Calculated properties

## cubic Fe4TaY [F-43m, cubic]
r²SCAN results
magnetic moment per atom: 1.2 Bohr magnetons per atom

## Y2Sc2C3 [C2/m]
r²SCAN results
imaginary part of the interband dielectric function at 3 eV: 7.5
imaginary part of the interband dielectric function at 5 eV: 5.3

## orthorhombic C3H10Cl2N2Pd [Pbcm, orthorhombic]
HSE06 results
theoretical minimum direct band gap: 3.28 eV
theoretical band gap with SOC: 3.26 eV

## C8H5N4NaO4 [P-1]
r2SCAN+rVV10 results
elastic modulus c45: 0.7 GPa
elastic modulus c46: -4.6 GPa
elastic modulus c56: -1.8 GPa

## tetragonal Sc6C2Bi3 [I4/mmm, tetragonal]
r²SCAN results
real part of the dielectric constant at a wavelength of 633 nm: 12
imaginary part of the dielectric function at 633 nm: 11

## tetragonal Pt4Ni3Ti [I4/mmm, tetragonal]
r²SCAN results
magnetization: 0.31 T
spin polarisation at the Fermi level: -61 %

## Sr6Ca2Co3Fe5O24 [P2]
r2SCAN+U results
formation enthalpy: -2.1 eV/atom

## trigonal Ga2Mg2CaBa [P-3m1, trigonal]
r²SCAN results
Ba 5p electron count per atom (filled states): 6.0
EF-referenced center of mass of the occupied Ba 5p partial DOS: -14.02 eV
Ga 4s electron count per atom (filled states): 1.7
EF-referenced center of mass of the occupied Ga 4s partial DOS: -5.90 eV
Ga 4p electron count per atom (filled states): 3.5
EF-referenced center of mass of the occupied Ga 4p partial DOS: -1.34 eV

## tetragonal NpKF8 [P4/nmm, tetragonal]
r2SCAN shifted to the HSE06 gap results
ordinary refractive index at 589 nm: 1.98
refractive index at 589 nm for light polarized along c: 1.97

## La6Ir2Pt [P-31m]
r²SCAN results
average QTAIM atomic volume of La: 31.8 Å3
average QTAIM atomic volume of Ir: 36.6 Å3
average QTAIM atomic volume of Pt: 40.9 Å3

## YCu6Zn6 [Immm]
r²SCAN results
spectral extent of optical hyperbolicity: 0.00 eV
average imaginary part of the interband relative permittivity (800–2500 nm): 65

## orthorhombic CuYSrTeS2 [Cmcm, orthorhombic]
r2SCAN+rVV10 results
dE_g/dP: 15.1 meV/GPa
theoretical volume deformation potential of the band gap aV: -0.67 eV
theoretical rate of change of the minimum vertical gap with the natural logarithm of volume: -0.70 eV
bulk modulus (K): 44.3 GPa